Formula	Space group	Functional	Result
Rh$_{2}$NbMg	#139	DFT (r2SCAN)	⟨q$_{Bader}$⟩(Mg) 1.58 e; ⟨q$_{Bader}$⟩(Nb) 1.26 e; ⟨q$_{Bader}$⟩(Rh) -1.42 e
NiIrO4	I41md	r²SCAN+U	bare plasma frequency ω$_{pl}$ 1.96 eV; square root of the mean-square Fermi velocity 1.97 ×10⁵ m/s; resistivity–mean free path product (ρλ) 27.1 ×10⁻¹⁶ Ω m²; min. plasma freq. 1.53 eV; maximum Drude plasma frequency 2.14 eV; best-axis ρλ 23.0 ×10⁻¹⁶ Ω m²